DFT results

compound  space group  theory  result  lab value
Ba2PdWO6  Fm-3m  DFT-PBE  cell volume per atom 14.4 Å3/atom  -
ThSbSe  P4/nmm  DFT (r2SCAN)  cell volume per atom 26.9 Å3/atom  -
FeHfO3  Cc  r2SCAN+U  crystal density 7.98 g/cm^3; decomposition energy ΔEd (compound minus competing phases) 42 meV per atom  -
LuBr2Cl  C2/m  HSE06+D3  formation energy -2.19 eV/atom  -
Rb2CrF6  C2/m  r2SCAN+rVV10  formation energy -3.08 eV/atom  -
NaMnF4  P-1  DFT-PBE  crystal density 2.96 g/cm^3; decomposition energy ΔEd (compound minus competing phases) 22 meV per atom; cohesive energy Ec 4.19 eV/atom  -
AlWO4  C2/m  hybrid DFT (HSE06)  theoretical direct band gap 2.39 eV; theoretical electronic band gap Eg with SOC included 2.32 eV; crystal density 7.73 g/cm^3; decomposition energy ΔEd (compound minus competing phases) -12 meV per atom  density 7.69 g/cm³ (single crystal)
LiScIr2H6  Fm-3m  DFT (r2SCAN)  cell volume per atom 8.6 Å3/atom  -